Relaxed structures from a DFT study of Si substituting for Hf at the (-111) twin boundary in monoclinic HfO2

They can include metastable forms and reference structures, such as a clean host or a free molecule. Learned potentials proposed many of the starting structures, and made any amorphous part.

A slab (119 Hf, 240 O and 1 Si atoms), relaxed in r2SCAN:
360
Lattice="10.2331 -6.5272 0 9.9524 6.5272 0 0 0 43.8" pbc="T T F"
O 8.719 -4.085 6.5
O 5.214 2.442 6.5
O 11.943 2.442 6.5
O 11.691 -3.236 6.945
O 8.186 3.291 6.945
O 14.915 3.291 6.945
O 3.481 0.108 7.054
O 10.209 0.108 7.054
O 16.938 0.108 7.054
Hf 6.967 -4.189 7.393
Hf 13.695 -4.189 7.393
O 7.115 -2.077 7.431
O 13.843 -2.077 7.432
Hf 10.191 2.338 7.392
O 10.339 4.45 7.431
O 10.003 -6.23 7.64
O 6.498 0.297 7.64
O 13.227 0.297 7.64
Hf 5.122 -1.292 7.661
Hf 11.85 -1.292 7.661
Hf 8.346 5.235 7.661
Hf 10.083 -4.173 7.919
Hf 1.698 -0.582 7.948
Hf 8.427 -0.582 7.948
Hf 15.155 -0.582 7.948
Hf 6.578 2.354 7.919
Hf 13.307 2.354 7.919
O 9.885 -2.025 8.446
O 16.614 -2.025 8.446
O 13.109 4.502 8.446
O 12.089 -5.128 8.649
O 8.585 1.399 8.649
O 15.313 1.399 8.649
O 8.156 -4.305 8.989
O 4.652 2.222 8.989
O 11.38 2.222 8.989
O 5.36 -1.566 9.622
O 12.088 -1.566 9.622
O 8.583 4.962 9.622
O 1.408 -0.853 10.002
O 8.137 -0.853 10.002
O 14.865 -0.853 10.002
O 10.342 -3.954 10.227
O 6.838 2.573 10.227
O 13.566 2.573 10.227
Hf 3.402 -1.78 10.548
Hf 10.131 -1.78 10.548
Hf 16.859 -1.78 10.548
O 3.579 0.265 10.697
O 10.308 0.265 10.697
O 17.036 0.265 10.697
Hf 11.863 -5.323 10.775
Hf 8.358 1.204 10.775
Hf 15.086 1.204 10.775
Hf 8.389 -4.698 10.977
Hf 4.884 1.829 10.977
Hf 11.613 1.829 10.976
O 6.44 -3.784 11.092
O 13.168 -3.784 11.092
O 9.664 2.743 11.092
Hf 6.64 -1.765 11.249
Hf 13.369 -1.765 11.249
Hf 9.864 4.762 11.249
O 9.896 -6.107 11.546
O 6.391 0.42 11.546
O 13.12 0.42 11.546
O 8.612 -2.666 11.755
O 15.34 -2.666 11.755
O 11.835 3.861 11.755
O 4.71 -1.902 12.116
O 11.438 -1.902 12.116
O 7.934 4.626 12.116
O 1.835 0.774 12.798
O 8.564 0.774 12.798
O 15.293 0.774 12.798
O 8.148 -4.956 13.173
O 4.643 1.572 13.173
O 11.372 1.572 13.173
O 6.875 -1.535 13.376
O 13.603 -1.535 13.376
O 10.099 4.992 13.376
Hf 10.137 -5.862 13.687
Hf 6.633 0.665 13.687
Hf 13.362 0.665 13.687
O 10.318 -3.83 13.813
O 6.814 2.697 13.813
O 13.542 2.697 13.813
Hf 8.378 -2.947 13.957
Hf 15.107 -2.947 13.957
Hf 11.602 3.58 13.957
Hf 4.897 -2.284 14.123
Hf 11.625 -2.284 14.123
Hf 8.121 4.243 14.123
O 2.944 -1.386 14.26
O 9.672 -1.386 14.26
O 16.401 -1.386 14.26
Hf 3.13 0.652 14.374
Hf 9.858 0.652 14.374
Hf 16.587 0.652 14.375
O 6.406 -3.684 14.692
O 13.134 -3.683 14.692
O 9.629 2.844 14.692
O 5.122 -0.274 14.897
O 11.85 -0.274 14.897
O 18.579 -0.274 14.897
O 1.191 0.575 15.275
O 7.92 0.576 15.275
O 14.649 0.575 15.275
O 8.577 -3.395 15.95
O 5.072 3.132 15.949
O 11.8 3.132 15.949
O 4.658 -2.587 16.305
O 11.387 -2.587 16.305
O 7.882 3.94 16.305
O 3.375 0.876 16.53
O 10.104 0.875 16.529
O 16.833 0.875 16.53
Hf 6.64 -3.468 16.856
Hf 13.369 -3.468 16.856
O 6.852 -1.432 16.878
O 13.581 -1.432 16.878
Hf 9.864 3.058 16.856
O 10.076 5.095 16.879
Hf 4.896 -0.564 17.07
Hf 11.624 -0.564 17.071
Hf 18.352 -0.564 17.071
Hf 1.405 0.117 17.264
Hf 8.134 0.116 17.264
Hf 14.863 0.116 17.264
O 9.668 -5.529 17.444
O 6.164 0.998 17.444
O 12.893 0.997 17.443
Hf 9.874 -3.483 17.515
Hf 6.369 3.044 17.515
Hf 13.098 3.043 17.514
O 2.921 -1.295 17.784
O 9.65 -1.294 17.785
O 16.379 -1.295 17.786
O 11.848 -4.381 18.088
O 8.344 2.145 18.088
O 15.073 2.145 18.087
O 7.914 -3.531 18.468
O 14.643 -3.532 18.466
O 11.139 2.994 18.466
O 5.142 -1.229 19.009
O 11.871 -1.228 19.009
O 8.366 5.299 19.011
O 1.194 -0.199 19.406
O 7.921 -0.201 19.405
O 14.652 -0.2 19.406
O 10.115 -3.272 19.647
O 6.612 3.253 19.646
O 13.341 3.253 19.644
Hf 3.108 -1.089 19.944
Hf 9.836 -1.088 19.946
Hf 16.566 -1.088 19.948
O 3.314 0.978 20.036
O 10.041 0.978 20.036
O 16.771 0.978 20.036
Hf 11.558 -4.687 20.229
Hf 8.053 1.839 20.23
Hf 14.782 1.84 20.229
Hf 8.256 -4.096 20.442
Hf 4.751 2.431 20.44
Hf 11.48 2.433 20.44
Hf 6.372 -1.134 20.605
Hf 13.102 -1.133 20.605
Hf 9.598 5.394 20.606
O 9.727 -5.587 20.758
O 6.222 0.94 20.761
O 12.951 0.94 20.76
O 6.303 -3.29 20.891
O 13.03 -3.29 20.89
O 9.525 3.236 20.89
O 8.401 -1.931 21.215
O 15.131 -1.936 21.21
O 11.625 4.586 21.201
O 4.426 -0.933 21.43
O 11.156 -0.932 21.431
O 17.884 -0.93 21.435
O 11.068 -3.904 22.238
O 7.563 2.625 22.238
O 14.291 2.625 22.239
O 8.183 -4.528 22.599
O 4.676 2 22.598
O 11.407 2.001 22.599
O 6.314 -1.442 22.825
O 13.045 -1.441 22.825
O 9.543 5.087 22.824
O 2.568 0.716 23.025
O 9.299 0.717 23.025
O 16.028 0.717 23.029
Hf 6.247 -3.65 23.081
Hf 12.977 -3.649 23.079
Hf 9.473 2.878 23.08
Hf 4.576 -0.09 23.287
Hf 11.308 -0.09 23.288
Hf 18.035 -0.09 23.294
Hf 1.364 -0.778 23.697
Hf 8.097 -0.784 23.682
Hf 14.824 -0.781 23.691
Hf 9.799 -3.693 23.805
O 10.018 -1.651 23.791
O 3.286 -1.648 23.791
O 16.746 -1.649 23.794
Hf 6.294 2.836 23.804
Hf 13.022 2.838 23.806
O 10.011 -5.853 24.142
O 6.51 0.675 24.132
O 13.24 0.676 24.134
O 7.815 -2.799 24.388
O 14.544 -2.797 24.39
O 11.039 3.73 24.392
O 11.764 -3.615 24.705
O 8.258 2.918 24.706
O 14.985 2.918 24.708
O 4.306 0.361 25.345
O 11.037 0.361 25.343
O 17.76 0.36 25.356
O 1.526 -0.473 25.736
O 8.255 -0.474 25.727
O 14.985 -0.47 25.733
O 9.565 -3.901 25.976
O 6.061 2.628 25.974
O 12.79 2.626 25.978
Hf 9.741 -6.085 26.27
Hf 6.245 0.438 26.25
Hf 12.981 0.441 26.255
O 6.084 -1.6 26.382
O 12.815 -1.6 26.381
O 9.308 4.929 26.386
Hf 8.031 -2.518 26.532
Hf 14.765 -2.515 26.537
Hf 11.258 4.01 26.54
Hf 11.522 -3.159 26.701
Hf 8.012 3.375 26.704
Hf 14.744 3.367 26.709
O 6.736 -4.045 26.879
O 13.47 -4.046 26.88
Hf 9.777 0.447 26.947
O 9.961 2.482 26.883
Hf 3.047 0.447 26.953
Hf 16.504 0.449 26.969
O 3.282 -1.742 27.274
O 10.004 -1.746 27.269
O 16.733 -1.739 27.277
O 11.287 -5.183 27.47
O 7.783 1.344 27.46
O 14.513 1.343 27.479
O 4.974 0.543 27.844
O 11.704 0.544 27.839
O 18.424 0.554 27.865
O 7.821 -2.07 28.527
O 14.558 -2.054 28.528
O 11.058 4.471 28.527
O 5.028 -2.883 28.907
O 11.757 -2.891 28.887
O 8.246 3.656 28.893
O 2.805 0.237 29.103
O 9.528 0.22 29.099
O 16.256 0.227 29.124
Hf 9.762 -1.978 29.412
Hf 16.5 -1.963 29.439
Hf 12.983 4.564 29.426
O 6.068 2.523 29.501
O 12.802 2.526 29.548
O 9.575 -4.005 29.554
Hf 8.022 1.637 29.639
Hf 11.521 -4.892 29.66
Hf 14.748 1.637 29.685
Hf 4.782 0.971 29.833
Hf 11.508 0.955 29.831
Hf 18.224 0.953 29.884
O 10.223 -6.437 29.971
O 6.723 0.081 29.984
O 13.46 0.073 29.976
Hf 6.532 -1.956 30.113
Hf 13.268 -1.956 30.1
Hf 9.745 4.597 30.111
O 13.503 -4.149 30.426
O 10.011 2.383 30.379
O 6.768 -4.154 30.452
O 11.275 -1.066 30.609
O 4.546 -1.028 30.637
O 18.001 -1.044 30.658
O 8.465 -1.867 30.996
O 15.197 -1.899 31.015
O 11.702 4.724 31.002
O 7.808 2.094 31.625
O 11.346 -4.469 31.68
O 14.544 2.057 31.696
O 11.767 1.182 31.983
O 5.016 1.268 32.038
O 8.525 -5.279 32.058
O 9.519 4.374 32.211
O 6.297 -2.176 32.266
O 13.027 -2.132 32.266
Hf 13.28 -4.376 32.544
Hf 9.789 2.152 32.489
O 9.554 0.118 32.608
O 16.257 0.111 32.59
Hf 16.483 2.116 32.581
Hf 4.787 -0.758 32.818
Hf 11.497 -0.767 32.798
O 2.84 0.15 32.768
Hf 8.255 -1.403 32.984
Hf 14.968 -1.37 33.009
Hf 18.268 -0.825 32.962
Hf 11.468 5.062 33.02
O 10.194 -2.323 33.13
O 13.466 4.226 33.124
Hf 10.023 -4.375 33.223
Hf 6.55 2.153 33.209
Hf 13.194 2.196 33.231
O 6.683 4.208 33.192
O 11.286 3.051 33.535
O 6.751 -0.006 33.574
O 0.112 0.053 33.569
O 13.432 0.043 33.667
O 8.024 -3.45 33.808
O 14.757 -3.437 33.8
O 8.518 2.204 34.097
O 12.018 -4.109 34.177
O 15.19 2.329 34.226
O 17.823 0.243 34.678
O 4.592 -0.304 34.829
O 11.22 -0.286 34.794
O 8.92 4.648 34.901
O 8.458 -1.202 35.142
O 15.225 -1.138 35.135
O 11.712 5.059 35.244
O 6.341 1.986 35.344
O 9.83 -4.568 35.381
O 12.871 2.282 35.4
Hf 9.711 6.368 35.73
Hf 8.287 -3.18 35.835
Hf 15.121 -3.111 35.821
Hf 6.619 -0.098 35.812
Hf 13.158 -0.18 35.856
Hf 8.419 3.01 35.919
Si 11.955 3.579 36.016
Hf 11.81 -3.865 36.108
O 6.382 -2.207 36.084
Hf 14.988 2.748 36.148
O 13.118 -2.197 36.165
Hf 16.808 -0.14 36.3
Hf 10.062 -0.399 36.398
Hf 3.494 -0.159 36.445
O 3.563 1.955 36.432
O 10.49 3.1 36.527
O 8.441 0.889 36.648
O 16.941 1.98 36.609
O 1.455 0.675 36.708
O 6.666 4.151 36.651
O 10.082 -2.442 36.762
O 14.754 0.792 36.756
O 13.305 4.143 36.894
O 18.62 -0.256 37.153
O 5.26 -0.031 37.282
O 11.767 0.056 37.252

A slab (120 Hf and 240 O atoms), relaxed in r2SCAN:
360
Lattice="10.2331 -6.5272 0 9.9524 6.5272 0 0 0 43.8" pbc="T T F"
O 8.723 -4.086 6.498
O 5.218 2.441 6.498
O 11.947 2.441 6.498
O 11.695 -3.238 6.943
O 8.19 3.29 6.943
O 14.919 3.289 6.943
O 3.485 0.107 7.052
O 10.213 0.107 7.052
O 16.942 0.107 7.052
Hf 6.971 -4.19 7.391
Hf 13.699 -4.19 7.391
O 7.119 -2.079 7.431
O 13.847 -2.079 7.431
Hf 10.195 2.337 7.391
O 10.343 4.448 7.431
O 10.007 -6.231 7.637
O 6.502 0.296 7.637
O 13.231 0.296 7.637
Hf 5.126 -1.294 7.659
Hf 11.854 -1.294 7.659
Hf 8.35 5.233 7.659
Hf 10.087 -4.175 7.917
Hf 1.702 -0.584 7.946
Hf 8.431 -0.584 7.946
Hf 15.159 -0.584 7.946
Hf 6.582 2.352 7.917
Hf 13.31 2.352 7.917
O 9.889 -2.027 8.444
O 16.618 -2.027 8.444
O 13.113 4.501 8.444
O 12.093 -5.13 8.647
O 8.589 1.397 8.647
O 15.317 1.398 8.648
O 8.161 -4.307 8.987
O 4.656 2.22 8.987
O 11.384 2.22 8.987
O 5.364 -1.566 9.621
O 12.092 -1.566 9.621
O 8.588 4.961 9.621
O 1.412 -0.854 10.001
O 8.141 -0.854 10.001
O 14.869 -0.854 10.001
O 10.347 -3.955 10.226
O 6.842 2.572 10.226
O 13.571 2.572 10.225
Hf 3.406 -1.781 10.546
Hf 10.135 -1.781 10.546
Hf 16.863 -1.781 10.546
O 3.583 0.264 10.696
O 10.312 0.264 10.696
O 17.04 0.264 10.696
Hf 11.867 -5.325 10.774
Hf 8.362 1.203 10.774
Hf 15.091 1.202 10.774
Hf 8.393 -4.699 10.975
Hf 4.888 1.828 10.975
Hf 11.617 1.828 10.975
O 6.444 -3.785 11.09
O 13.173 -3.785 11.09
O 9.668 2.742 11.09
Hf 6.645 -1.766 11.247
Hf 13.373 -1.766 11.247
Hf 9.868 4.761 11.247
O 9.9 -6.108 11.545
O 6.395 0.419 11.545
O 13.124 0.419 11.545
O 8.616 -2.667 11.754
O 15.344 -2.667 11.754
O 11.839 3.86 11.754
O 4.714 -1.904 12.114
O 11.442 -1.904 12.114
O 7.938 4.624 12.114
O 1.84 0.774 12.796
O 8.568 0.774 12.796
O 15.297 0.774 12.796
O 8.152 -4.957 13.171
O 4.647 1.571 13.171
O 11.376 1.571 13.171
O 6.879 -1.536 13.375
O 13.608 -1.536 13.375
O 10.103 4.991 13.375
Hf 10.142 -5.863 13.686
Hf 6.637 0.664 13.686
Hf 13.366 0.664 13.686
O 10.322 -3.831 13.813
O 6.818 2.696 13.812
O 13.546 2.696 13.812
Hf 8.382 -2.949 13.956
Hf 15.111 -2.949 13.956
Hf 11.606 3.579 13.956
Hf 4.901 -2.285 14.122
Hf 11.63 -2.285 14.122
Hf 8.125 4.242 14.122
O 2.948 -1.387 14.258
O 9.677 -1.387 14.258
O 16.405 -1.387 14.258
Hf 3.134 0.651 14.373
Hf 9.862 0.651 14.373
Hf 16.591 0.651 14.373
O 6.41 -3.684 14.691
O 13.138 -3.684 14.691
O 9.633 2.843 14.691
O 5.126 -0.275 14.896
O 11.855 -0.275 14.896
O 18.583 -0.275 14.896
O 1.196 0.574 15.274
O 7.924 0.574 15.274
O 14.653 0.574 15.275
O 8.581 -3.395 15.949
O 5.076 3.132 15.948
O 11.805 3.132 15.948
O 4.663 -2.588 16.304
O 11.391 -2.588 16.304
O 7.886 3.939 16.304
O 3.38 0.875 16.529
O 10.109 0.874 16.528
O 16.837 0.874 16.529
Hf 6.645 -3.469 16.856
Hf 13.373 -3.469 16.855
O 6.856 -1.433 16.878
O 13.585 -1.433 16.878
Hf 9.869 3.058 16.856
O 10.08 5.094 16.878
Hf 4.9 -0.565 17.07
Hf 11.628 -0.565 17.07
Hf 18.357 -0.565 17.07
Hf 1.409 0.116 17.263
Hf 8.138 0.115 17.264
Hf 14.867 0.115 17.264
O 9.673 -5.53 17.443
O 6.169 0.997 17.442
O 12.897 0.997 17.442
Hf 9.878 -3.484 17.515
Hf 6.374 3.043 17.514
Hf 13.102 3.042 17.514
O 2.925 -1.295 17.784
O 9.654 -1.295 17.785
O 16.383 -1.295 17.785
O 11.852 -4.382 18.087
O 8.348 2.144 18.087
O 15.077 2.144 18.087
O 7.919 -3.533 18.467
O 14.647 -3.534 18.466
O 11.143 2.993 18.466
O 5.146 -1.229 19.009
O 11.875 -1.228 19.01
O 8.37 5.298 19.011
O 1.198 -0.2 19.405
O 7.926 -0.201 19.405
O 14.656 -0.2 19.406
O 10.12 -3.274 19.646
O 6.617 3.252 19.645
O 13.346 3.252 19.644
Hf 3.112 -1.089 19.944
Hf 9.841 -1.088 19.947
Hf 16.571 -1.089 19.947
O 3.317 0.978 20.037
O 10.046 0.978 20.038
O 16.775 0.978 20.037
Hf 11.562 -4.688 20.229
Hf 8.057 1.839 20.23
Hf 14.786 1.839 20.229
Hf 8.26 -4.096 20.442
Hf 4.756 2.432 20.44
Hf 11.485 2.432 20.441
Hf 6.377 -1.134 20.605
Hf 13.107 -1.134 20.605
Hf 9.602 5.393 20.606
O 9.731 -5.588 20.759
O 6.226 0.939 20.761
O 12.955 0.94 20.76
O 6.306 -3.291 20.891
O 13.034 -3.291 20.891
O 9.529 3.236 20.891
O 8.405 -1.934 21.213
O 15.134 -1.94 21.206
O 11.629 4.585 21.202
O 4.43 -0.933 21.431
O 11.16 -0.932 21.433
O 17.889 -0.932 21.434
O 11.071 -3.904 22.239
O 7.567 2.624 22.24
O 14.295 2.624 22.241
O 8.186 -4.529 22.6
O 4.681 2 22.599
O 11.411 2 22.601
O 6.319 -1.442 22.825
O 13.051 -1.44 22.825
O 9.548 5.086 22.825
O 2.572 0.715 23.027
O 9.303 0.716 23.028
O 16.031 0.716 23.029
Hf 6.25 -3.65 23.082
Hf 12.981 -3.649 23.08
Hf 9.476 2.878 23.082
Hf 4.58 -0.091 23.289
Hf 11.311 -0.091 23.291
Hf 18.039 -0.091 23.293
Hf 1.369 -0.78 23.698
Hf 8.099 -0.783 23.686
Hf 14.827 -0.78 23.695
Hf 9.803 -3.694 23.806
O 10.021 -1.651 23.793
O 3.291 -1.649 23.792
O 16.749 -1.649 23.794
Hf 6.298 2.836 23.805
Hf 13.026 2.836 23.808
O 10.015 -5.854 24.141
O 6.513 0.674 24.134
O 13.243 0.675 24.139
O 7.818 -2.8 24.389
O 14.547 -2.798 24.392
O 11.043 3.728 24.395
O 11.768 -3.614 24.706
O 8.262 2.917 24.707
O 14.989 2.915 24.709
O 4.309 0.361 25.348
O 11.041 0.36 25.35
O 17.765 0.359 25.355
O 1.53 -0.473 25.738
O 8.258 -0.473 25.73
O 14.989 -0.471 25.736
O 9.568 -3.902 25.977
O 6.064 2.626 25.976
O 12.794 2.625 25.982
Hf 9.748 -6.087 26.268
Hf 6.249 0.438 26.255
Hf 12.98 0.44 26.261
O 6.087 -1.602 26.38
O 12.818 -1.6 26.383
O 9.314 4.926 26.387
Hf 8.035 -2.519 26.534
Hf 14.77 -2.517 26.539
Hf 11.261 4.01 26.544
Hf 11.525 -3.158 26.702
Hf 8.017 3.371 26.707
Hf 14.747 3.368 26.709
O 6.741 -4.047 26.884
O 13.473 -4.046 26.887
O 9.966 2.48 26.886
Hf 3.052 0.446 26.956
Hf 9.778 0.447 26.954
Hf 16.512 0.444 26.968
O 3.281 -1.744 27.276
O 10.008 -1.744 27.268
O 16.74 -1.743 27.276
O 11.293 -5.183 27.469
O 7.786 1.342 27.466
O 14.518 1.34 27.483
O 4.978 0.539 27.849
O 11.707 0.548 27.852
O 18.432 0.543 27.863
O 7.826 -2.055 28.523
O 14.563 -2.044 28.526
O 11.057 4.467 28.537
O 5.028 -2.879 28.902
O 11.756 -2.88 28.891
O 8.253 3.652 28.896
O 2.805 0.229 29.107
O 9.529 0.226 29.101
O 16.266 0.218 29.125
Hf 9.765 -1.973 29.415
Hf 16.509 -1.966 29.439
Hf 12.986 4.562 29.43
O 9.578 -4.009 29.533
O 6.073 2.519 29.507
O 12.809 2.525 29.541
Hf 11.525 -4.891 29.656
Hf 8.025 1.635 29.653
Hf 14.759 1.634 29.671
Hf 4.781 0.97 29.84
Hf 11.504 0.973 29.842
Hf 18.236 0.949 29.881
O 10.238 -6.445 29.986
O 6.726 0.082 30
O 13.462 0.085 30.007
Hf 6.534 -1.957 30.11
Hf 13.268 -1.95 30.096
Hf 9.752 4.582 30.123
O 6.776 -4.151 30.425
O 13.505 -4.147 30.41
O 10.002 2.382 30.402
O 4.543 -1.037 30.639
O 11.277 -1.034 30.611
O 18.018 -1.057 30.667
O 8.47 -1.881 30.992
O 15.202 -1.909 31.006
O 11.709 4.678 31.026
O 7.819 2.101 31.644
O 11.34 -4.447 31.661
O 14.565 2.071 31.683
O 8.524 -5.267 32.037
O 5.003 1.264 32.037
O 11.749 1.276 32.032
O 13.016 -2.151 32.243
O 9.545 4.354 32.248
O 6.292 -2.172 32.258
Hf 13.27 -4.359 32.536
Hf 9.767 2.172 32.541
O 9.553 0.137 32.58
O 16.271 0.109 32.573
Hf 16.517 2.121 32.561
O 2.819 0.146 32.693
Hf 4.779 -0.763 32.821
Hf 11.499 -0.75 32.793
Hf 8.253 -1.384 32.979
Hf 14.97 -1.374 32.992
Hf 18.26 -0.813 32.969
Hf 11.459 5.13 33.025
O 10.211 -2.301 33.12
Hf 10.023 -4.35 33.207
Hf 6.532 2.151 33.216
Hf 13.266 2.161 33.227
O 6.692 4.205 33.209
O 13.429 4.221 33.202
O 10.292 -6.459 33.529
O 6.733 -0.005 33.563
O 13.441 0.003 33.588
O 8.043 -3.436 33.778
O 14.743 -3.427 33.782
O 11.274 3.065 33.803
O 8.488 2.19 34.12
O 12.009 -4.142 34.168
O 15.251 2.33 34.192
O 17.82 0.233 34.685
O 11.213 -0.25 34.774
O 4.548 -0.243 34.792
O 8.932 4.627 34.984
O 8.484 -1.191 35.094
O 15.198 -1.121 35.111
O 11.622 5.345 35.228
O 6.293 2.005 35.346
O 9.82 -4.535 35.357
O 13.048 1.972 35.357
Hf 19.909 -0.107 35.739
Hf 8.293 -3.152 35.817
Hf 15.054 -3.093 35.815
Hf 13.19 -0.151 35.846
Hf 6.585 -0.108 35.816
Hf 11.714 3.434 35.841
O 6.395 -2.198 36.028
Hf 8.238 3 35.968
Hf 11.787 -3.852 36.115
Hf 15.017 2.729 36.137
O 13.091 -2.197 36.157
Hf 16.79 -0.136 36.326
Hf 10.039 -0.37 36.384
Hf 3.454 -0.158 36.422
O 3.534 1.955 36.408
O 16.967 2 36.599
O 8.32 0.812 36.66
O 13.463 4.145 36.731
O 6.566 4.176 36.699
O 10.07 -2.404 36.76
O 1.394 0.752 36.803
O 14.82 0.75 36.815
O 10.101 2.929 36.775
O 18.595 -0.233 37.175
O 11.761 0.103 37.219
O 5.224 -0.032 37.262
